1. clean (-111)-oriented monoclinic ZrO2 surface, surface O atom (bonded to 2 Zr, and to Ti of the adsorbate; 0.1 Å above the adsorbate-free surface's top heavy atom) beside reacted Ti(OiPr)4 (split into C9H21O3Ti (on O and Zr) and C3H7O (on Zr)), at a coverage of 0.56/nm²: r²SCAN on r²SCAN+rVV10 geometries (remark: other products may be lower) Bader charge of O (ground state) -1.21 e, Bader charge of O (with the core hole, counting its charge) -0.77 e
2. amorphous HfO2 with 6.7 OH groups/nm², surface O atom (bonded to 2 Hf, and to Hf of the adsorbate; 0.8 Å below the adsorbate-free surface's top heavy atom) beside reacted Hf(NEtMe)4 (turned into C12H33HfN4 (with H from the slab, on O)), at a coverage of 0.42/nm²: r²SCAN on r²SCAN+rVV10 geometries (remark: one small patch, and a learned potential made the glass; other products may be lower) Bader charge of O (ground state) -1.33 e, Bader charge of O (with the core hole, counting its charge) -0.80 e
3. ordered Hf0.5Zr0.5O2 (space group #7), vacancy–lanthanum defect pair (Vac_O–La_Zr), polar orthorhombic phase, Hf and Zr in alternate (001) planes, charge +1, on the O site with 2 Zr at 2.04 to 2.16 Å and 1 Hf at 2.13 Å, atom: O with 2 Hf at 2.10 to 2.22 Å, 1 Zr at 2.17 Å and 1 La at 2.45 Å, 2.4 Å from the defect: DFT-r2SCAN Bader charge of O (ground state) -1.33 e, change in the Bader charge of O (from the perfect crystal) 0.01 e
4. hydroxylated (0001) slab of hexagonal La2O3 (OH coverage: 10.0 nm⁻²), surface O atom (bonded to 3 La, and to Al of the adsorbate; 0.3 Å below the adsorbate-free surface's top heavy atom) beside the adsorbed product of the step O-H* + AlCl3 → O-AlCl2* + HCl, at a coverage of 0.83/nm²: r²SCAN on r²SCAN+rVV10 geometries (remark: one of several forms of this termination; the surface is metastable, as it has a lower form; the product may have lower forms) Bader charge of O (ground state) -1.52 e
5. amorphous Ta2O5 with 4.7 OH groups/nm², surface O atom (bonded to 2 Ta; 2.0 Å below the adsorbate-free surface's top heavy atom) beside the adsorbed product of the step O-H* + O-AlMe2* → (O)2AlMe* + CH4 (earlier: AlMe3 monomer binds at O-H and loses Me as CH4), at a coverage of 0.79/nm²: r²SCAN on r²SCAN+rVV10 geometries (remark: one small patch, and a learned potential made the glass; the surface is metastable, as it has a lower form; the product may have lower forms) Bader charge of O (ground state) -1.17 e, Bader charge of O (with the core hole, counting its charge) -0.72 e
6. zircon-type ZrSiO4, vacancy–vacancy defect pair (Vac_O–Vac_O), charge -2, atom: O with 1 Si at 1.59 Å and 1 Zr at 2.02 Å, 4.3 Å from the defect: DFT-r2SCAN (remark: the vacancy's electrons may be shared out unevenly) Bader charge of O (ground state) -1.49 e, change in the Bader charge of O (from the perfect crystal) -0.01 e
7. added oxygen atom in amorphous Ni50Zr50, in one cell, at the highest saddle of the easiest endless path, with nearby atoms Ni 1.99, Zr 2.08, Zr 2.21, Zr 2.46, Zr 2.50 Å away: DFT-r2SCAN (remark: a learned potential made the glass) Bader charge of O -1.35 e, rough partial volume of O 4.7 Å³, largest displacement of a host atom (one of Ni) 0.49 Å
8. amorphous Al2O3 film with TaN(001) top and bottom electrodes and 4.8 × 10¹⁴ cm⁻² of extra oxygen, O atom (bonded to 3 Al at 1.79 to 1.97 Å; 2.6 Å from the defect's centre; 3.8 Å into the amorphous Al2O3 from the electrode's outer plane) at F on O's site (2.1 Å into the amorphous Al2O3 from the electrode's outer plane) in a stack: DFT-r2SCAN (remark: one small model of the interface; the stack has a lower, rebuilt form) Bader charge of O (ground state) -1.72 e, gain of electrons on the atom with a core hole (in the bands within about 1 eV of the Fermi level) 0.00
9. sapphire (Al2O3), hafnium–calcium defect pair (Hf_Al–Ca_Al), charge state -2: DFT-r2SCAN Bader charge of O (one atom 3.9 Å from the defect's centre) -1.64 e
10. bixbyite Y2O3, vacancy–vacancy defect pair (Vac_O–Vac_O), charge state 0: DFT-r2SCAN (remark: leaves out electrons in basins with no nucleus) Bader charge of O (mean over 2 atoms 4.2 Å from the defect's centre) -1.48 e, Bader charge of O (mean over 2 atoms 4.3 Å from the defect's centre) -1.48 e, Bader charge of Y (one atom 5.4 Å from the defect's centre) 2.19 e, Bader charge of O (mean over 2 atoms 5.9 Å from the defect's centre) -1.46 e
11. α-cristobalite SiO2(101) slab with single (Q3) silanols at a coverage of 4.9 nm⁻², O atom (in C5H15N2O3Sn; bonded to 2 O) of the adsorbed product of the step O-SnMe(NMe2)2* + O3 → O-Sn(NMe2)2(OOOMe)* (earlier: SnMe(NMe2)3 binds at O-H and loses NMe2 as HNMe2), at a coverage of 0.61/nm²: r²SCAN on r²SCAN+rVV10 geometries (remark: the product may have lower forms; less sure, as electrons probably drifted into a level that the hole pulls down) Bader charge of O (with the core hole, counting its charge) 0.02 e, adsorbate's gain of Bader electrons with the core hole (which overstates the charge transfer) 0.11
12. beta-Ga2O3 (space group #12), vacancy–lithium defect pair (Vac_O–Li_Ga), charge state -2, O site with 3 Ga neighbours at 1.84–1.94 Å and Ga site with 6 O neighbours at 1.94–2.07 Å: DFT-r2SCAN (remark: the vacancy's electrons may be shared out unevenly) Bader charge of O (mean over 2 atoms 2.3 Å from the defect's centre) -1.32 e, Bader charge of Ga (mean over 2 atoms 2.4 Å from the defect's centre) 1.31 e, Bader charge of O (mean over 2 atoms 2.4 Å from the defect's centre) -1.32 e, Bader charge of O (mean over 2 atoms 3.0 Å from the defect's centre) -1.31 e, Bader charge of Ga (mean over 2 atoms 3.1 Å from the defect's centre) 1.99 e, Bader charge of O (mean over 2 atoms 3.1 Å from the defect's centre) -1.29 e
13. hydroxylated wurtzite ZnO(10-10) with 3.0 terminal OH, 3.0 bridging OH and 3.0 H2O per nm², surface O atom (bonded to H and Zn, and to Ti of the adsorbate; accepting an H bond from O; 0.1 Å above the adsorbate-free surface's top heavy atom) beside the adsorbed product of the step O-H* + TiCl4 → O-TiCl3* + HCl, at a coverage of 0.75/nm²: r²SCAN on r²SCAN+rVV10 geometries (remark: the product may have lower forms) Bader charge of O (ground state) -1.28 e, Bader charge of O (with the core hole, counting its charge) -0.80 e
14. bare Al(111), O atom (in O3Ru; bonded to Ru, and to 2 Al of the surface; one of 2 alike) of reacted RuO4 (split into O3Ru (on Al) and O (on Al)), coverage 0.91 per nm²: r²SCAN on r²SCAN+rVV10 geometries (remark: other products may be lower) Bader charge of O (ground state) -1.51 e, Bader charge of O (with the core hole, counting its charge) -0.96 e, adsorbate's gain of Bader electrons with the core hole (which overstates the charge transfer) 0.56
15. W(001)/o-Hf0.5Zr0.5O2/W(001) capacitor with an excess of 6.0 O/nm², O atom (bonded to 2 Hf at 2.12 to 2.23 Å and 2 Zr at 2.20 to 2.33 Å; 3.2 Å from the defect's centre; 4.0 Å into the orthorhombic Hf0.5Zr0.5O2 from the electrode's outer plane that the polarization points towards) at interstitial O (1.9 Å into the orthorhombic Hf0.5Zr0.5O2 from the electrode's outer plane that the polarization points towards) in a stack: DFT-r2SCAN (remark: one small model of the interface; the stack has a lower, rebuilt form; includes a wider rearrangement of the stack) Bader charge of O (ground state) -1.38 e, gain of electrons on the atom with a core hole (in the bands within about 1 eV of the Fermi level) 0.00
16. amorphous InGaZnO4 with 6.9 OH groups/nm², surface O atom (bonded to Ga, and to Ti of the adsorbate; 0.5 Å below the adsorbate-free surface's top heavy atom) beside the adsorbed product of the step O-Ti(OiPr)3* + H2O → O-Ti(OH)(OiPr)2* + iPrOH (earlier: Ti(OiPr)4 binds at O-H and loses OiPr as iPrOH), at a coverage of 0.86/nm²: r²SCAN on r²SCAN+rVV10 geometries (remark: one small patch, and a learned potential made the glass; the surface is metastable, as it has a lower form; the product may have lower forms) Bader charge of O (ground state) -1.16 e, Bader charge of O (with the core hole, counting its charge) -0.72 e
17. clean Si(100)-p(2×2) surface with asymmetric dimers, O atom (bonded to Mo, and to Si of the surface; O-Mo 1.83 Å, O-surface Si 1.74 Å) of intact adsorbed MoO2Cl2, at a coverage of 0.85/nm²: r²SCAN on r²SCAN+rVV10 geometries (remark: at best metastable, as a reacted form is lower) Bader charge of O (ground state) -1.27 e
18. bare GaAs(110), O atom (bonded to C; one of 2 alike) of intact adsorbed CoCp(CO)2, coverage 0.74 per nm²: r²SCAN on r²SCAN+rVV10 geometries (remark: less sure, as electrons probably drifted into a level that the hole pulls down) Bader charge of O (with the core hole, counting its charge) -0.71 e, adsorbate's gain of Bader electrons with the core hole (which overstates the charge transfer) 0.31
19. bixbyite In2O3 (space group #206), fluorine–hafnium defect pair (F_i–Hf_In), q = 0, 6-fold coordinated In site, host In–O bond lengths 2.13–2.23 Å: DFT-r2SCAN Bader charge of O (mean over 2 atoms 3.2 Å from the defect's centre) -1.29 e, Bader charge of O (mean over 2 atoms 3.4 Å from the defect's centre) -1.27 e, Bader charge of O (mean over 2 atoms 3.6 Å from the defect's centre) -1.28 e, Bader charge of In (one atom 3.9 Å from the defect's centre) 1.95 e, Bader charge of In (one atom 4.2 Å from the defect's centre) 1.93 e, Bader charge of In (one atom 5.3 Å from the defect's centre) 1.94 e
20. amorphous Al2O3 film with TiN(001) top and bottom electrodes and 5.2 × 10¹⁴ cm⁻² of extra oxygen, O atom (bonded to 1 Si at 1.71 Å and 2 Al at 2.00 Å; bonded to the added Si; 3.8 Å into the amorphous Al2O3 from the electrode's outer plane) at Si on Al's site (2.2 Å into the amorphous Al2O3 from the electrode's outer plane) in a stack: DFT-r2SCAN (remark: one small model of the interface; the stack has a lower, rebuilt form) Bader charge of O (ground state) -1.68 e, gain of electrons on the atom with a core hole (in the bands within about 1 eV of the Fermi level) 0.00
21. wurtzite AlN (space group #186), oxygen–hafnium defect pair (O_N–Hf_Al), charge -2, atom: O with 3 Al at 1.78 to 1.99 Å, 1 Hf at 2.09 Å and 1 N at 2.31 Å, part of the defect: DFT-r2SCAN Bader charge of O (ground state) -1.68 e
22. VC (space group #225), oxygen in an interstitial position, lowest-energy site, O kicks out C and occupies its site, O coordinated by 6 V and 1 C, host C displaced off-lattice: DFT-r2SCAN (remark: run without spin, though r2SCAN would give the crystal moments) Bader charge of O -1.30 e, Bader volume of O 9.8 Å³
23. sinoite (Si2N2O), hydrogen–vacancy defect pair (H_i–Vac_O), charge +1, atom: O with 2 Si at 1.62 Å, 3.2 Å from the defect: DFT-r2SCAN (remark: the H fills the vacancy) Bader charge of O (ground state) -1.64 e, change in the Bader charge of O (from the perfect crystal) 0.00 e
24. β-Si3N4(0001) with 6.0 Si-H and 6.0 NH per nm², O atom (bonded to Si of the surface; accepting an H bond from N) of reacted O3 (split into OH (with H from the slab, on Si), O (on Si) and O (on N)), at a coverage of 0.67/nm²: r²SCAN on r²SCAN+rVV10 geometries (remark: other products may be lower) Bader charge of O (ground state) -1.19 e